Compound & Symmetry & Theory & r2SCAN-based critical temperature within the isotropic Migdal–Eliashberg formalism [K] \\
\hline
Li$_{2}$HgCd & No. 225 & isotropic Eliashberg theory in r2SCAN & 1.2 \\
CoBe2Si & I4/mmm & isotropic Eliashberg theory in r2SCAN & 9.0 \\
Tc$_{2}$OsC & No. 187 & isotropic Eliashberg theory in r2SCAN & 0.5 \\
YBeBr & No. 164 & isotropic Eliashberg theory in r2SCAN & 2.9 \\
RbK7ZnSn & P3m1 & isotropic Eliashberg theory in r2SCAN & 0.0 \\
ThPo & No. 221 & isotropic Eliashberg theory in r2SCAN & 0.0 \\
YAlSi$_{2}$ & No. 164 & isotropic Eliashberg theory in r2SCAN & 0.3 \\
LiSc$_{2}$Al & No. 225 & isotropic Eliashberg theory in r2SCAN & 0.0 \\